Calculated properties

At the r2SCAN+rVV10 level, the reaction Si-OH + HF → Si-F + H2O of one molecule with one Si-OH bond in amorphous SiO2 containing one OH for every six silicon atoms (simulated as Si36O75H6) (at one 1.61 Å bond picked as typical, with the attacked Si bonded to 4 O, and the leaving O to 1 H and 1 Si at an angle of 127° to the bond, in the product) (remark: the glass is a bond-switching model) shows a distance from the molecule-derived F to the attacked Si site of 1.59 angstrom.